Compound, Space group, Theory, Remark, Mixing energy relative to In₂AlAsSb₂ and In₂GaAsSb₂ in the F222 structure [meV per atom]
In₄AlGaAs₂Sb₄, C222, hybrid DFT (HSE06), doubtful: it includes the strain energy of another functional's geometry, -0.213